Computed values

| Crystal | System | Functional | Remark | Result |
|---|---|---|---|---|
| beta-silicon nitride | point defect Mg_Si, total magnetization (μB): 2 for q = 0, 1 for q = -1 | r²SCAN + one-dimensional multiphonon theory with HSE06 coupling | depends on the cell's size; from an extrapolated curve; near or past the s-wave limit, so it only shows fast capture; such values missed their lab check badly, and real capture can be far faster | direct multiphonon capture cross-section at 300 K (hole capture at charge -1) 7e-13 cm² |
| 4H-silicon carbide | V_C–V_C pair, C(h) and C(k) sites, total magnetization 0 μ_B (q = +2) and 1 μ_B (q = +1) | HSE06 + one-dimensional multiphonon theory | such values missed their lab check badly, and real capture can be far faster | direct multiphonon capture cross-section at 300 K (hole capture at charge +1) 9.2e-20 cm²; direct multiphonon capture cross-section at 150 K (hole capture at charge +1) 8.3e-21 cm²; direct multiphonon capture cross-section at 450 K (hole capture at charge +1) 4.2e-19 cm²; direct multiphonon capture coefficient at 300 K (hole capture at charge +1) 8.4e-13 cm³/s; activation energy of the capture cross-section near 300 K (hole capture at charge +1) 0.09 eV |